DFT results

| Crystal | Space group | Case | Functional | Result | measured |
|---|---|---|---|---|---|
| ScIn2Ga2N5 | R3m | - | r²SCAN | calculated lowest direct bandgap 0.907 eV | - |
| Ga2AlP3 | Cm, No. 8 | Cm ordering, 39% unlike pairs | PBE0@PBE | calculated lowest direct bandgap 2.998 eV | - |
| rhombohedral aluminum carbide | - | - | r²SCAN | ΔHf -0.29 eV per atom | formation enthalpy -0.309 eV/atom (298 K) |
| MnRhPdGa | F-43m | - | PET-OMat-S (machine-learned potential) | softest optical mode frequency at q = 0 (negative if unstable) 142.7 cm-1 | - |